{"formula": "CaMg3Bi3", "sg": "R3c", "xc": "DFT-r2SCAN", "magnetic moment [μB per atom]": 0.00}